DFT results

Sc4Hf2TlIn [P4/mmm] (-0.75% biaxial strain in the (001) plane) was studied in HSE12s, where its theoretical band gap equals 0.00 eV.
BaIrSiO6 [P312] (+6.75% shear strain between [0001] and [11-20]) was studied in hybrid DFT (HSE06) (remark: doubtful), where its theoretical band gap equals 0.94 eV.
ZrCo3Ge2Si2 [Pm] was studied in mBEEF, where its theoretical band gap equals 0.00 eV.
Within hybrid DFT (HSE06), TiSn₂O₆ [P312] is found to have a theoretical band gap of 4.06 eV.
Within hybrid DFT (HSE06), SiSn [P-3m1] (remark: doubtful) is found to have a theoretical band gap of 0.90 eV.
Within hybrid DFT (HSE06), Sr₂CaGa₂As₄ [C2/m] ((001) plane strained biaxially by -3.6%) is found to have a theoretical band gap of 0.44 eV.
Within MS-B86bl, W3CrB4 [Imm2] (+1.5% uniaxial strain along [100]) is found to have a theoretical band gap of 0.00 eV.
AlTa₃C₄ [C2/m] (using the ZrTa₃C₄ cell parameters) was studied in DFT (r2SCAN), where its theoretical band gap equals 0.00 eV.
Within hybrid DFT (HSE06), HfSn₂PtS₈ [P3m1] ((0001) plane strained biaxially by +3.6%) is found to have a theoretical band gap of 1.35 eV.
LaYO₃ [R3̄] was studied in DD-PBE0, where its theoretical band gap equals 6.22 eV.
Within DFT (LDA), Ga₂Se₂Te [I4₁md] ((001) plane strained biaxially by -1.5%) is found to have a theoretical band gap of 1.47 eV.
Within LDA+SOC, Na2InAlS4 [I-4] (on the lattice of Na2InAlSe4) is found to have a theoretical band gap of 2.08 eV.
Within BLYP, Rb₂NbO₃F [I4mm] is found to have a theoretical band gap of 1.73 eV.
Within hybrid DFT (HSE06), CaNiSi₂ [R3̄m] is found to have a theoretical band gap of 0.00 eV.
Within DFT (LDA), W3Pd2 [I4/mmm] (+3% biaxial strain in the (110) plane) is found to have a theoretical band gap of 0.00 eV.
Within DFT (r2SCAN), Co₃Ag₄Cu [P2/m] ((001) plane strained biaxially by +1.5%) is found to have a theoretical band gap of 0.00 eV.
Within DFT-PBEsol, GeSe2 [Fdd2] is found to have a theoretical band gap of 1.37 eV. In the lab, GeSe2 (amorphous) shows an optical gap of 2.25 eV.
Within hybrid DFT (HSE06), ScCu₂Co [P4/mmm] (using the ScIr₂Co cell parameters) is found to have a theoretical band gap of 0.00 eV.
ordered Si₂.₅Ge₀.₅N₄ [Cc] was studied in hybrid DFT (HSE06), where its theoretical band gap equals 5.79 eV.
Within HSE06@PBE, Zn2SSe [Cm] (+1% uniaxial strain along [100]) is found to have a theoretical band gap of 2.67 eV.
Na5AgAs2S8 [Pm] (+1.5% uniaxial strain along [010]) was studied in M06-2X, where its theoretical band gap equals 5.23 eV.
Within HSE06+D3, CFN [Imm2] is found to have a theoretical band gap of 7.59 eV.
HfTi₃C₂N₂ [Pmmm] was studied in DFT-PBEsol, where its theoretical band gap equals 0.00 eV.
In7NAs6 [R3m] (-0.8% biaxial strain in the (0001) plane) was studied in DFT-PBEsol, where its theoretical band gap equals 0.00 eV.
Within hybrid DFT (HSE06), Si₂GeC₃ [Cm] ((100) plane strained biaxially by -1.6%) is found to have a theoretical band gap of 2.46 eV.
Within MVS, Ti₃Re₄Si [Pmmm] is found to have a theoretical band gap of 0.00 eV.
Within hybrid DFT (HSE06), MgCd₃Zn₂S₆ [Cm] is found to have a theoretical band gap of 2.70 eV.
MnPdPtO₆ [P3̄1c] (without spin polarization) was studied in DFT (r2SCAN), where its theoretical band gap equals 0.00 eV.
InB₃N₄ [Amm2] ((010) plane strained biaxially by +0.75%) was studied in DFT (LDA), where its theoretical band gap equals 0.60 eV.
Cs4Pd2Te3Se [Pm] was studied in optB88-vdW, where its theoretical band gap equals 0.96 eV.
Ca4SbBr5 [C2/m] (-1.5% uniaxial strain along [010]) was studied in hybrid DFT (HSE06), where its theoretical band gap equals 2.01 eV.
Within hybrid DFT (HSE06), Na₃BiAs₆Se₁₂ [P3̄] is found to have a theoretical band gap of 1.93 eV.